crystal, symmetry, system, functional, remark, highest zone-center phonon [cm-1]
WNb, Pm-3m, at 16 GPa, r2SCAN meta-GGA, without LO-TO splitting, 258
cubic LaAlO3, Pm-3m, +1.12% shear strain between [001] and [110], WC, without LO-TO splitting, 694